{"formula": "MgY2HfO6", "sg": "R3", "xc": "SevenNet-0 (machine-learned potential)", "mean atomic volume [Å³/atom]": 13.1}